First-principles data

With DFT (r2SCAN), we obtain for AlC8 [P6/mmm] a mass per unit volume of 1.71 g/cm^3, a decomposition energy (negative if stable) of 364 meV/atom, an atomization energy per atom of 6.85 eV per atom and a N(E_F) of 0.24 per eV per atom.
Calculations on Ni7Pt2B8 [C2/m] with DFT (r2SCAN) yield a mass per unit volume of 9.83 g/cm^3, a decomposition energy (negative if stable) of 31 meV/atom, an atomization energy per atom of 5.72 eV per atom and a N(E_F) of 0.29 per eV per atom.